Simulation summary

PBEsol (partly with r²SCAN force constants) + T-matrix predicts that Gd on Si's site in 4H-SiC (P63mc) (4H polytype, quasi-cubic (k) Si site, charge -1) (remark: not checked against measurements; the defect's scattering is probably a little low; a weak resonance can come from the cell's size; from a small supercell, whose images affect the defect strongly) has a resonance frequency for phonon scattering of 2.9 THz.